First-principles data

Calculations on Pb3C2Ge (P3m1, trigonal) with LDA yield an electronic DOS in a window of about ±0.4 eV centered on the Fermi energy of 0.365 states/eV per atom. With GGA-PBEsol, we obtain for Sr2ZrPbO6 (Amm2) a calculated energy band gap of 0.88 eV. With LDA, we obtain for Zn5Hg3S8 (Pm, monoclinic) (+3% [010] uniaxial strain, lateral dimensions fixed) a hole effective mass (harmonic mean over directions) of 0.250 mₑ and a uniaxial tensile stress (negative in compression) of 3.082 GPa. With LDA, we obtain for wurtzite zinc(II) selenide (P63mc, hexagonal) a static dielectric constant of 9.8. Experimentally, ZnSe (zincblende, F-43m) has a static permittivity of 9.2. Calculations on 312 MAX phase Ti3C2Ge (at 3 GPa) with r²SCAN yield an electronic DOS in a window of about ±0.4 eV centered on the Fermi energy of 0.298 states/eV per atom. Calculations on Sn2PbBaO6 (Pmm2, orthorhombic) (at 16 GPa) with PBE+D3(BJ) yield a calculated min. direct gap of 2.228 eV. With r2SCAN+D4, we obtain for hexagonal GaTe (P63/mmc) a lowest zone-center optical phonon frequency (negative if imaginary) of 15.69 cm^-1. With GGA-PBE, we obtain for Hg-1223 (Cu3Ca2Ba2HgO8) ((001)-plane biaxial strain: +1%) an a of 3.941 Å, a unit cell dimension c of 16.20 Å, a density of 5.766 g/cm^3, a mean nearest-neighbour (NN) spacing of 2.146 Å, a shortest Hg nearest-neighbour distance of 2.011 Å and a largest Hg–ligand distance in the first coordination shell of 2.011 Å. In experiments on unstrained Cu3Ca2Ba2HgO8 (HBCCO-1223, P4/mmm), a = 3.85, c = 15.816 Å (298 K, partly Tl-substituted, excess oxygen, neutron diffraction).